At the MACE-MPA-0 (machine-learned potential) level, HfTiGe₂ (Pmma, orthorhombic) (-0.75% (001) biaxial strain) (remark: doubtful) shows an energy difference ΔE with respect to the unstrained lattice of 1.835 meV atom⁻¹ and a mean in-plane stress σ∥ (positive = tensile) of -2.280 GPa.
At the LDA level, GeSiN₂ (R3m, rhombohedral) (-2% (0001) biaxial strain) shows a calculated minimum direct band gap of 2.181 eV.
At the PBE level, Ga6AlN7 (C2/m) (+1% biaxial strain in the (100) plane) shows an electron band mass of 0.24 m0.
According to WC, NbO2 (C2/m) (+2.4% biaxial strain in the (100) plane) has a density of electronic states g(E) within roughly 0.4 eV on either side of the Fermi level of 0.303 states/eV per atom.
According to LDA, GaAl₃N₄ (P-43m, cubic) (remark: without LO-TO splitting) has a highest Γ-point phonon frequency of 718 cm⁻¹.
At the PBE+U level, Na₂Y₂V₃O₁₀ (I4/mmm, tetragonal) shows a mean atomic volume of 12.0 Å^3/atom.
At the PBE level, HfGe (Fm-3m) (remark: without LO-TO splitting) shows a highest Γ-point phonon frequency of 217 cm⁻¹.
At the vdW-DF-C09 level, Sn₃PbGe₄Si₄ (Cm, monoclinic) shows a density of electronic states g(E) within roughly 0.4 eV on either side of the Fermi level of 0.058 states/eV per atom.
According to optB88-vdW, IrNiSi₂ (Pmm2, orthorhombic) (+2% biaxial (001) strain at constant perpendicular cell length) has a density of electronic states g(E) within roughly 0.2 eV on either side of the Fermi level of 0.293 states/eV per atom and an average Fermi velocity of 5.368 10⁵ m/s.
At the EAM (force field) level, antifluorite dimagnesium plumbide ([110] axis strained uniaxially by -1%) shows a lowest zone-centre optic mode frequency (negative when imaginary) of 155.3 cm⁻¹.
According to GFN1-xTB (tight binding), Sn₇Si₅ (P3m1, trigonal) ([11-20] axis strained uniaxially by -1.2%) has a mean atomic volume of 28.0 Å^3/atom.
At the GW (G0W0@PBE) level, AgAsO₃ (R3m, rhombohedral) shows a calculated band gap Eg of 1.53 eV.